Computed values

Task: estimate the PBEsol on HSE06 geometries result for the niobium–vacancy complex (Nb$_{\mathrm{Sn}}$–V$_{\mathrm{Sn}}$) in rutile SnO$_{2}$ (P4$_{2}$/mnm, #136) (charge -2, spin 1/2, about C1 symmetry, nucleus: Sn with 6 O at 1.94 to 2.10 Å, 4.73 Å from the atom with the most spin) (remark: the isotropic part lacks core polarization).
Answer: ¹¹⁹Sn isotropic hyperfine parameter 38.1 MHz and ¹¹⁹Sn dipolar hyperfine coupling T (A∥ = a$_{iso}$ + 2T) -3.09 MHz